First-principles data

Calculations on triclinic NiCr₂V₃(PO₄)₆ [P1] with r²SCAN+U yield a second-order elastic constant C45 of -0.7 GPa, a second-order elastic constant C46 of -1.7 GPa and a second-order elastic constant C56 of 4.0 GPa. With r2SCAN, we obtain for orthorhombic Ni₆RhZn [Fmmm] a shortest Ni–Ni bond length of 2.40 Å and a dNN(Rh–Zn) of 2.52 Å.